When an O atom (bonded to 1 In and 2 Ga; 3.59 Å from the defect) at interstitial H (charge -1; as a hydroxyl; nearest metals Zn at 2.3 Å, Ga at 2.3 Å, In at 2.5 Å, Ga at 2.8 Å and In at 2.8 Å) in amorphous InGaZnO4 (cooled at 3 K/ps) is calculated with DFT (r2SCAN) (remark: not checked against measurements; a learned potential made the glass; it may ionize in a larger cell; metals trap two of the electrons, and in HSE06 such forms are almost never as stable as charge +1; without the cell's charged background, about 0.2 eV higher per unit of positive charge; with the core hole its sign may differ), the initial-state O 1s binding energy relative to the average for oxygen in the defect-free film is 0.16 eV and the initial-state O 1s core-level binding energy shift relative to the same atom in the defect-free structure is 0.03 eV.
We ran DFT (r2SCAN) on an O atom (bonded to 2 In and 2 Zn; 3.42 Å from the defect) at an O vacancy holding one H (charge +1; as H on metal; the missing O was bonded to 4 In; nearest metals In at 2.0 Å, In at 2.3 Å, In at 2.4 Å, In at 2.4 Å and In at 3.4 Å) in a-InGaZnO (In:Ga:Zn = 3:1:2) (remark: not checked against measurements; a learned potential made the glass; the structure isn't a minimum in HSE06; includes a lasting rearrangement of the glass; without the cell's charged background, about 0.2 eV higher per unit of positive charge; with the core hole its sign may differ) and found that its initial-state O 1s binding energy relative to the average for oxygen in the defect-free film is 0.34 eV and its initial-state O 1s core-level binding energy shift relative to the same atom in the defect-free structure is 0.13 eV.